First-principles data

Task: estimate the r2SCAN result for orthorhombic Zn5CuTi6 (Cmmm).
Answer: mean Bader basin volume (Ti) 11.9 Å³, mean Bader basin volume (Cu) 18.0 Å³ and mean Bader basin volume (Zn) 18.7 Å³

Task: estimate the r²SCAN+rVV10 result for monoclinic Ir2PtTe6 (C2/m).
Answer: mean Bader basin volume (Pt) 21.2 Å³, mean Bader basin volume (Ir) 20.7 Å³ and mean Bader basin volume (Te) 26.4 Å³

Q: What does r2SCAN give for orthorhombic Zn10Ag2Sr (Fmmm)?
A: The mean Bader basin volume (Sr) is 18.4 Å³, the mean Bader basin volume (Ag) is 18.8 Å³ and the mean Bader basin volume (Zn) is 16.2 Å³.

Q: What does r²SCAN+U give for Ba2BiMnO6 (Fm-3m)?
A: The mean Bader basin volume (Ba) is 21.6 Å³, the mean Bader basin volume (Bi) is 12.9 Å³, the mean Bader basin volume (Mn) is 7.2 Å³ and the mean Bader basin volume (O) is 12.8 Å³.

Q: What does r²SCAN+rVV10 give for monoclinic PtRhLa4Te2 (P2/m)?
A: The mean Bader basin volume (La) is 23.3 Å³, the mean Bader basin volume (Rh) is 32.1 Å³, the mean Bader basin volume (Pt) is 34.2 Å³ and the mean Bader basin volume (Te) is 41.5 Å³.

Task: estimate the r2SCAN result for orthorhombic Cd2SiAs4 (Pnma).
Answer: mean Bader basin volume (Cd) 22.3 Å³, mean Bader basin volume (Si) 14.2 Å³ and mean Bader basin volume (As) 27.7 Å³

Task: estimate the r2SCAN result for orthorhombic PdSeO3 (Pnma).
Answer: mean Bader basin volume (Pd) 17.2 Å³, mean Bader basin volume (Se) 14.3 Å³ and mean Bader basin volume (O) 12.7 Å³

Task: estimate the r²SCAN+rVV10 result for rhombohedral Pt3ZnO8 (R-3m).
Answer: mean Bader basin volume (Zn) 8.9 Å³, mean Bader basin volume (Pt) 12.5 Å³ and mean Bader basin volume (O) 11.6 Å³

Q: What does r2SCAN give for tetragonal AlCu2BiS4 (I-42m)?
A: The mean Bader basin volume (Bi) is 25.8 Å³, the mean Bader basin volume (Cu) is 14.4 Å³, the mean Bader basin volume (Al) is 5.3 Å³ and the mean Bader basin volume (S) is 27.1 Å³.

Task: estimate the r2SCAN result for monoclinic ThAsO4Br (C2/m).
Answer: mean Bader basin volume (Th) 18.1 Å³, mean Bader basin volume (As) 7.7 Å³, mean Bader basin volume (O) 15.8 Å³ and mean Bader basin volume (Br) 34.3 Å³

Q: What does r2SCAN give for NbMnCo2 (Fm-3m)?
A: The mean Bader basin volume (Nb) is 13.5 Å³, the mean Bader basin volume (Mn) is 11.7 Å³ and the mean Bader basin volume (Co) is 13.9 Å³.

Task: estimate the r2SCAN result for Sr12Cu6In (Im-3).
Answer: mean Bader basin volume (Sr) 27.7 Å³, mean Bader basin volume (Cu) 39.0 Å³ and mean Bader basin volume (In) 77.3 Å³

Task: estimate the r²SCAN+rVV10 result for orthorhombic SrAgNaI4 (Imma).
Answer: mean Bader basin volume (Na) 10.0 Å³, mean Bader basin volume (Ag) 26.0 Å³, mean Bader basin volume (Sr) 20.3 Å³ and mean Bader basin volume (I) 53.3 Å³

Q: What does r²SCAN+rVV10 give for C12H12Cl6Cu2Zr (P21/m)?
A: The mean Bader basin volume (Zr) is 11.7 Å³, the mean Bader basin volume (Cu) is 12.7 Å³, the mean Bader basin volume (C) is 11.1 Å³, the mean Bader basin volume (H) is 6.5 Å³ and the mean Bader basin volume (Cl) is 29.2 Å³.

Q: What does r2SCAN give for PdAuZnAl (P4mm)?
A: The mean Bader basin volume (Pd) is 19.7 Å³, the mean Bader basin volume (Au) is 22.0 Å³, the mean Bader basin volume (Zn) is 11.7 Å³ and the mean Bader basin volume (Al) is 6.3 Å³.

Q: What does r2SCAN give for monoclinic PdCoLa4 (C2/c)?
A: The mean Bader basin volume (La) is 30.3 Å³, the mean Bader basin volume (Co) is 26.6 Å³ and the mean Bader basin volume (Pd) is 33.9 Å³.